Calculated properties

When LaAgPb in P6₃mc is calculated with r2SCAN meta-GGA, the bulk elastic modulus is 63 GPa.
When TiMo₇S₁₆ in Cm is calculated with r2SCAN+D4, the bulk elastic modulus is 55 GPa.
When LaPtSn in P-62m is calculated with r2SCAN+rVV10, the bulk elastic modulus is 106 GPa.
When ordered HgSe₀.₅S₀.₅ in P-4m2 is calculated with r2SCAN meta-GGA, the bulk elastic modulus is 51 GPa.